First-principles data

optB88-vdW//r2SCAN+rVV10 gives the reaction O-H* + HfCl4 → O-HfCl3* + HCl at a full inhibitor layer of bis(dimethylamino)dimethylsilane (bound by SiMe2(NMe2)2 + 2 H* → SiC4H13N* + C2H7N; 2.0 per nm²), less one molecule per cell, on W native oxide, modeled as a-WO3 with 4.1 OH/nm² (1.46 nm² cell) (remark: not checked against measurements; one patch of a glass that a learned potential made) a reaction energy to the adsorbed products, relative to the separated reactants of -2.12 eV and a net reaction energy with reactants and products at infinite separation of -1.62 eV.

r2SCAN meta-GGA predicts that F-for-O substitution in a monoclinic ZrO2(010) stack with TiN(001) electrodes on both sides and 5.5 extra O per nm² (10.0 Å from the electrode's outer plane at interface 1, in the monoclinic ZrO2, at a site bonded to 3 Zr, 9.2×10¹³ per cm²) (remark: one site in one model; not checked against measurements) has a formation energy at the metal gate Fermi level, chemical potentials from F2 and O2 molecules of -0.24 eV.

ωB97M-V//PBE0-D3(BJ) predicts that the gas-phase reaction InH2(NMe2) → InH3 + MeN=CH2 (remark: not checked against measurements) has an enthalpy of activation at 298 K (one step) of 142.4 kJ mol⁻¹, a GTS − G_reactants at 298 K and 1 bar, single step of 142 kJ mol⁻¹, a GTS − G_reactants at 500 K and 1 bar, single step of 141 kJ mol⁻¹ and a GTS − G_reactants at 700 K and 1 bar, single step of 141 kJ mol⁻¹.

RPBE ΔSCF on r2SCAN+rVV10 geometries gives a surface Al atom (bonded to 6 Ni and 2 Al, and to O of the adsorbate; 0.2 Å above the adsorbate-free surface's top heavy atom; one of 2 alike) beside intact adsorbed Ti(OMe)4 on bare NiAl (110) substrate (coverage 1.08 per nm²) (remark: its lab check passed, but had no case like this; its calibration, in a metal, may not carry over) an Al 2p3/2 core-level binding energy relative to EF (calibrated against one experimental peak) of 72.91 eV.

transition-state theory on rev-vdW-DF2//r2SCAN+rVV10 predicts that the reaction [C5HF6O2]* + Mo(CO)6 → [C5HF6O2]Mo(CO)5* + CO at a full inhibitor layer of hexafluoroacetylacetone (enol) (bound by Hhfac + OH* → C5HO2F6* + H2O; 2.7 per nm²), less one molecule per cell, on OH-terminated amorphous Al2O3 (7.2 OH nm⁻²) (1.11 nm² cell, gas at 10 Pa) (remark: not checked against measurements; one patch of a glass that a learned potential made; the slab has a lower form; with estimated vibrations) has a log10 of net reaction events per site per second at 150 °C, disregarding competing reactions of -20.0, a log10 of net reaction events per site per second at 250 °C, disregarding competing reactions of -16.3 and a log10 of net reaction events per site per second at 350 °C, disregarding competing reactions of -13.7.

transition-state theory on RPBE with r2SCAN+rVV10's prefactor predicts that a single Cu adatom on Mo(110) with 0.25 ML Si substituted into the top layer (remark: not checked against measurements; the added element's arrangement is assumed) has a hopping rate per path in the easiest direction at 25 °C of 1.3e+07 s⁻¹, a hopping rate per path in the easiest direction at 100 °C of 1.5e+08 s⁻¹, a hopping rate per path in the easiest direction at 250 °C of 2.6e+09 s⁻¹ and a hopping rate per path in the easiest direction at 400 °C of 1.2e+10 s⁻¹.

one-shot HSE06 on r2SCAN+rVV10 orbitals and geometries gives a free-standing (100) film of 6 cation layers cut from monoclinic (P21/c) HfO2 (with 1 × (O replaced by 2 Cl) on each face per 27 Å² cell) (remark: this method missed its lab check; the k-mesh can miss a band edge) a mean bulk-based ionization potential (IP) of the top and bottom surfaces of 9.36 eV.

DFT (PBEsol) gives Al at the coincidence interface of Cu(111) with Ti(0001) (one solute atom per 0.66 nm², matched at 4:3 surface cells, rotated by 30°, Ti strained by -0.6% and -0.6%) (remark: not checked against measurements; an idealized interface, with no sites tried inside the Ti) a min E_seg vs. substitutional solute in bulk Cu (E_seg < 0: segregation favored) of 0.01 eV.

transition-state theory on ωB97M(2)//PBE0-D3(BJ) predicts that the gas-phase reaction SiH3(NsBu2) → SiH2 + HNsBu2 (remark: not checked against measurements) has a log10[k∞(200 °C)/s⁻¹] of -17.6, a log10[k∞(300 °C)/s⁻¹] of -12.2 and a log10[k∞(400 °C)/s⁻¹] of -8.4.

ωB97M-V//ωB97X-D3(BJ) gives the gas-phase dipolar dissociation e⁻ + Ni(C2H4) → C2H4⁺ + Ni⁻ + e⁻ (remark: not checked against measurements; unsure, as CCSD(T) disagrees) a thermodynamic threshold (T = 0 K) of 10.24 eV.

r2SCAN meta-GGA gives an O atom (bonded to 3 In and 1 Zn; 3.29 Å from the defect) at interstitial H (charge -1; as H on metal; nearest metals In at 1.8 Å, Ga at 1.9 Å, Ga at 2.5 Å, Ga at 2.8 Å and In at 3.8 Å) in a-InGaZnO4 obtained at a quenching rate of 3 K ps⁻¹ (remark: such values missed their lab check; a learned potential made the glass; usually not the lowest form at this charge; includes a lasting rearrangement of the glass) a ¹⁷O NMR quadrupolar coupling parameter C_Q of -2.93 MHz and an asymmetry ηQ of the quadrupole coupling tensor of 0.36.

LAK gives La on Ti's site in a stack of monoclinic HfO2(001) between Ti3AlC(001) electrodes (in the electrode's outer plane at interface 1, at a site bonded to 4 Al + 1 C + 1 O, 7.5×10¹³ per cm²) (remark: one site in one model; far spins add noise; not checked against measurements) a formation energy at the electrode Fermi level, referenced to dhcp La and hcp Ti of 1.08 eV.

LDA on rescaled PBEsol geometries gives the step running along the [1-10] direction on the (110) facet of W (space group Im-3m) (unreconstructed, one layer high, from the vicinal (9 9 -2) surface with terraces 14.2 Å wide) (remark: such dipoles came out smaller than the few measured ones) a step dipole moment per repeat unit (positive when it reduces the work function) of 0.336 D.

CCSD(T)//ωB97X-D3(BJ) gives the gas-phase ion-pair formation e⁻ + Ir(SiH3)(CO)2 → Ir(SiH3)(CO)⁻ + CO⁺ + e⁻ (remark: not checked against measurements; includes a large, rough spin-orbit shift) a thermodynamic threshold (T = 0 K) of 13.90 eV.

rev-vdW-DF2 gives SiH3N(C(CH3)(NCH3))(CH3) adsorbed on Sc/Si-terminated ScSi(010) (axes c < a < b) a d_min(N–Sc), adsorbate N to surface Sc of 2.30 Å, a d_min(Si–Sc), adsorbate Si to surface Sc of 2.73 Å, a d_min(H–Sc), adsorbate H to surface Sc of 1.98 Å, a longest C–N bond in the adsorbed species of 1.47 Å, a C–C bond length in the adsorbate of 1.50 Å and a N-Si bond length of the adsorbed species of 1.85 Å.

HSE06 ΔSCF on r2SCAN+rVV10 geometries gives an F atom (in HF, which has no bond to the surface; bonded to H; accepting an H bond from O, donating an H bond to O) of reacted F2 (split into F (on Si) and HF (with H from the slab, with no bond to the surface)) on (0001)-oriented 4H-SiC with a single OH attached to every outermost silicon atom (coverage 1.02 per nm²) (remark: an idealized termination; other products may be lower) a F 1s core ionization energy (relative to the vacuum level of the surface with no adsorbate, calibrated using one experimental peak) of 690.55 eV.